amorphous In-Ga-Zn-O (In:Ga:Zn = 1:3:2), O atom (neighbours Ga at 1.91 Å (which has 4 O), Ga at 2.02 Å (5 O), Zn at 2.24 Å (4 O), In at 2.26 Å (6 O); 2.18 Å from the defect) at an O vacancy holding one H (charge +1; as H on metal; the missing O was bonded to 2 Ga and 2 Zn; nearest metals Zn at 1.7 Å, Ga at 1.9 Å, Ga at 2.3 Å, Zn at 2.4 Å and Ga at 3.4 Å) by LAK ΔSCF on r2SCAN geometries (remark: not checked against measurements; a learned potential made the glass; without the cell's charged background, about 0.2 eV higher per unit of positive charge) => O 1s binding energy relative to the average for oxygen in the defect-free film -0.23 eV
the gas-phase dissociative electron attachment e⁻ + NiF(iPr-amd) → NiF + iPr-amd⁻, iPr-amd: N,N'-diisopropylacetamidinato by PBE0-D3(BJ)//ωB97X-D3(BJ) (remark: not checked against measurements) => thermochemical threshold at 0 K 2.20 eV
InP(111) (space group F-43m), slab model cut with steps, 20.5 Å thick, lateral cell dimensions 8.35 by 8.35 Å, included angle 60° by r²SCAN (remark: may depend on the slab's thickness; may be a surface state) => ionisation potential, lower of its 2 distinct values 4.61 eV, larger of the 2 distinct ionization energies 4.74 eV
reaction cyclo[CCHCHCHCH]* → cyclo[CCCHCHCH]* + H* on Si-terminated PtSi(011) (axes b < a < c) precovered with 12.7 Pt per nm², surface cell area 1.58 nm² by harmonic transition-state theory on r2SCAN+rVV10//rev-vdW-DF2 (remark: the same calculation in rev-vdW-DF2 missed its lab check on clean surfaces' barriers; the surface itself rearranges; the layer rearranges into a lower form than its reference; an adsorbed state may be short-lived; the layer has a lower arrangement that the search missed; counts from the reactant's rearranged layer; the top may be too high, as its layer is in a higher form than the reactant's; the layer is metastable) => base-10 logarithm of the forward reaction rate constant in s⁻¹ at 200 °C 4.5, base-10 logarithm of the forward reaction rate constant in s⁻¹ at 300 °C 6.0, base-10 logarithm of the forward reaction rate constant in s⁻¹ at 400 °C 7.2
bare, unpassivated (001) surface of the monoclinic polymorph of HfO2, surface Hf atom (bonded to 4 O, and to N of the adsorbate; 0.8 Å below the adsorbate-free surface's top heavy atom) beside reacted SiMe3(NHSiMe3) (split into C3H10NSi (on Hf) and C3H9Si (on O)), at a coverage of 0.95/nm² by HSE06 ΔSCF on r2SCAN+rVV10 geometries (remark: its lab check passed, but had no case like this; the surface is metastable, as it has a lower form; other products may be lower; less sure for a transition metal in a compound) => ΔEB(Hf 4f7/2) relative to the substrate line -0.02 eV
hydroxylated (101) face of α-cristobalite SiO2 with 4.9 OH nm⁻² present as single silanols, band of the Si-O stretch of OH bonded to Si (mixed with the bend of OH bonded to Si; motion of the slab's own bonds; 5 modes per cell) at the reacting site before the step O-H* + Si(nPr)Cl3 → O-Si(nPr)Cl2* + HCl, cell area 1.6 nm² by rev-vdW-DF2 (remark: not checked against measurements) => integrated IR absorption intensity per cell, polarised along the surface normal 320 km/mol
AlN (space group F-43m), Ti_Al at the (111) intrinsic stacking fault, charge state +1 by r2SCAN (VASP) => net atomic charge of Ti from Bader analysis, site nearest the fault plane 2.0 e, minimum Ti–N separation for the site nearest the fault plane 1.912 angstrom, off-site shift Δr(Ti) at the site closest to the fault 0.04 angstrom, Bader charge on Ti in the bulk-like region far from the fault 2.0 e, minimum Ti–N distance far from the fault plane 1.918 angstrom, Ti off-site displacement (far from the fault plane) 0.01 angstrom
I/Au(100) with 11.9 I atoms nm⁻² adsorbed on the originally clean surface, removal of one surface atom as AuI(g), 1.34 nm² surface cell by RPBE//r2SCAN+rVV10 (remark: not checked against measurements; a lower structure may exist; a rebuilt layer, which a real surface needn't reach; an upper bound) => removal energy of the most easily removed site found, with surface species providing any ligands 1.26 eV
rock salt MgO, B–vacancy defect pair (B_Mg–V_O), charge +2, spin 1/2, about Cs symmetry, nucleus: O with 6 Mg at 2.08 to 2.13 Å, 3.67 Å from the atom with the most spin by HSE => ¹⁷O isotropic hyperfine coupling constant -14.6 MHz, anisotropic part b of the ¹⁷O hyperfine interaction (A∥ = a_iso + 2b) -2.60 MHz, ¹⁷O quadrupolar coupling constant CQ -0.60 MHz, ηQ 0.78, spin-up minus spin-down electron count in the atom's Voronoi cell 0.017 electrons, l = 0 projected spin population in the atom's PAW sphere 0.002 electrons
reaction Ta(CH3)3Cl2* → Ta(CH2)(CH3)2Cl2* + H* on Al-terminated Al3Ta(110) precovered with 7.2 CH3 per nm², surface cell area 1.4 nm² by r2SCAN+rVV10//rev-vdW-DF2 (remark: the same calculation in rev-vdW-DF2 missed its lab check on clean surfaces' barriers; the layer has a lower arrangement that the search missed; a lower path may have been missed) => Ea from the adsorbed reactant 1.77 eV, Ea,app (from the gas-phase reactant) 1.31 eV
OOH adsorbed on Ru(0001) precovered with 1.9 (EtCp) per nm², 1.59 nm² cell by rev-vdW-DF2 (remark: an adsorbed state may be short-lived) => shortest interfacial O–Ru bond, adsorbate O to surface Ru 1.96 angstrom, O–O bond length in the adsorbate 1.48 angstrom, internal O-H bond length of the adsorbate 1.00 angstrom
gas-phase dissociative electron attachment e⁻ + NiCp(OH) → NiCp + OH⁻ by CCSD(T)//ωB97X-D3(BJ) (remark: not checked against measurements) => thermochemical threshold at 0 K 2.33 eV
oxidation of the Si-Si bond of SiHF-Si by H2O2 with HCl in water, on an edge of a ten-atom silicon cage capped with H as on a (100) face (cluster model), one-step oxidation mechanism, with 3 additional explicit waters, etchant as a preformed complex at 1 M by B3LYP-D4/C-PCM (remark: this method missed its lab check) => free energy difference at 25 °C between the two points that fix the ωB97M-V barrier (upper minus lower) 80.4 kJ/mol
Ce-doped wurtzite ZnO with Ce on 4.17% of cation sites and charge-compensating vacancies on 4.17% of cation sites, single-domain, fully relaxed Zn44Ce2O48 supercell, one special quasi-random structure by DFT-LDA (remark: not checked against measurements) => piezoelectric constant e33 1.16 C/m², piezoelectric constant e31 -0.67 C/m², piezoelectric constant e15 -0.53 C/m², effective thin-film piezoelectric coefficient e31,f -1.25 C/m²
BAs (space group F-43m), Ge substituting for B at the B core of a 90° Shockley partial, Burgers vector 1/6⟨112⟩, line along ⟨110⟩, glide plane (111), core structure: glide set, with the double-period reconstruction, one defect per 13.5 Å of line by r²SCAN (remark: this method missed its lab check in Si; includes the potential of a charged line, which depends on the cell) => dislocation binding energy for a Fermi level 0.11 eV above the valence band maximum, positive if attractive 1.56 eV, dislocation binding energy for a Fermi level 0.54 eV above the valence band maximum, positive if attractive 1.56 eV
solid Cd(C8H18O4)(hfac)2 (C8H18O4 has SMILES COCCOCCOCCOC), molecular crystal, orthorhombic Pna2_1, primitive cell with 4 formula units by rev-vdW-DF2 (remark: this method missed its lab check on differences between like compounds) => change in zero-point vibrational energy (ZPVE) upon sublimation -4.0 kJ/mol